First-principles data

compound  space group  functional  result  experiment
rhombohedral PdCrTe3  #148  DFT-r2SCAN  largest spin moment within a sphere 3.19 μB  -
A-site-ordered perovskite calcium copper titanate  -  DFT-r2SCAN  largest spin moment within a sphere 0.64 μB  ordered moment 1 μB (perovskite-like, powder, for Cu, neutron diffraction)
orthorhombic MnMoTeO6  #18  r²SCAN+U+rVV10  largest spin moment within a sphere 4.20 μB; mean spin splitting in the top 1 eV of filled states 0.028 eV; mean spin splitting in the bottom 1 eV of empty states 0.012 eV; best other order less best altermagnet 0.0 meV per magnetic atom  -
monoclinic Y4MnSe7  #8  r²SCAN+rVV10  largest spin moment within a sphere 4.39 μB  -
tetragonal MoPt6Zn  #123  DFT-r2SCAN  largest spin moment within a sphere 0.59 μB  -
orthorhombic nickel nitrate  #31  r²SCAN+U  largest spin moment within a sphere 1.69 μB; best other order less best altermagnet -3.9 meV per magnetic atom  -
orthorhombic NbCo6Al5  #65  DFT-r2SCAN  largest spin moment within a sphere 0.91 μB  -
hexagonal NaPuO2(CO3)  #194  r²SCAN+U  largest spin moment within a sphere 2.42 μB  -
triclinic AmS2I2  #2  r²SCAN+rVV10  largest spin moment within a sphere 5.80 μB  -
monoclinic Ba2Gd2Si4O13  #15  DFT-r2SCAN  largest spin moment within a sphere 6.86 μB; best other order less best altermagnet -0.7 meV per magnetic atom  -
monoclinic Rb2NpI4Br2  #12  r²SCAN+U  largest spin moment within a sphere 3.04 μB  -
cubic NiPdPtIn  #216  DFT-r2SCAN  largest spin moment within a sphere 0.70 μB  -